Calculations on a substitutional H impurity at the O site (H<sub>O</sub>) (site 2 of 3) in ε-molybdic oxide (1 of 24 replaced) with rVV10 (remark: doubtful: the moment doesn't fit the electron count, so bands are partly filled on this k-mesh) yield a theoretical widest gap near the Fermi level of 0.338 eV and a theoretical gap between filled and empty levels of 0.000 eV. As measured, undoped MoO3 (Pnma) has a band gap of 2.9 eV. Calculations on the (110) surface plane of InZrCN [No. 123] (9.3 Å slab) with DFT-PBE yield a density of states within about 0.2 eV of the Fermi level of 0.214 states/eV per atom. Calculations on the (001) surface plane of TiNiSi<sub>2</sub> [No. 59] (4.8 Å slab) with RPBE yield a theoretical band gap of 0.00 eV. With BLYP, we obtain for NbFeZn<sub>2</sub> [No. 123] a net moment of 0.59 μB per atom. With DFT-PBEsol, we obtain for neutral Si on the Ni site (Si<sub>Ni</sub>) in fluorite-type nickel disilicide (supercell of 24 atoms) a mean outward shift of the defect site's first shell of neighbours of 0.077 Å and a largest shift of a host atom of 0.077 Å. With HSEsol, we obtain for a 2D sheet of BiVP<sub>2</sub>Br<sub>2</sub> [No. 6] (number of layers: 2) (remark: doubtful: this k-mesh is coarse for a metal) a work function of 6.16 eV. With DFT-PBE, we obtain for a 2D sheet of 1T-titanium(IV) selenide (number of layers: 4) a work function of 5.33 eV. With DFT-PBE, we obtain for calcium incorporated on the cesium sublattice in caesium cadmium fluoride [R3̄m] (under +3% of biaxial strain in the (111) plane (on the ordered crystal's own axes), 1 in 8) (remark: doubtful: the moment doesn't fit the electron count, so bands are partly filled on this k-mesh) a net spin moment of the cell of 0.614 μB and a largest spin moment on one atom of 0.029 μB. With PET-OMAD-S (machine-learned potential), we obtain for NbW2Si6 [C2/m] an energy of formation of -0.48 eV per atom. With DFT (LDA), we obtain for a 2D sheet of SiS<sub>2</sub> (silicon(IV) sulfide) [No. 14] (layer number N = 1) a mean electron mass of 0.48 electron masses. With r2SCAN+rVV10, we obtain for HfZrSe<sub>4</sub> [No. 12] a hole mass (harmonic mean over directions) of 0.320 m_e. With DFT-PBE, we obtain for the (001) surface plane of TiN (titanium(III) nitride) (19.1 Å slab) a mean distance to the nearest neighbour of 2.089 Å, a distance between the film's outermost nuclei of 17.12 Å and a shortest distance between two atoms of 1.988 Å.